Calculated properties

Calculations on a vdW bilayer of Al$_{2}$Se$_{3}$ with α-In$_{2}$Se$_{3}$-type layers stacked AbBcA BaCcB and their four-coordinate sides pointing away from each other (site order: bottom to top, uppercase = anion) with rev-vdW-DF2 with spin-orbit coupling (remark: not checked against measurements) yield a mean electrostatic potential at the upper layer's atoms minus the lower's of 23.4 mV.